| formula | symmetry | system | theory | result |
|---|---|---|---|---|
| Li4OBrI | I4mm | - | PBEsol | V/N 16.5 Å³ per atom |
| AcHgO₆I | P312 | +3% biaxial strain in the (10-10) plane, other dimensions held | DD-RSH-CAM | calculated min. direct gap 4.464 eV |